Computed values

In4Al3As2P5 (space group R3m) / HSE / calculated band gap 1.46 eV
Sr4O2IBr3 (space group Cm) / DSH / calculated band gap 6.22 eV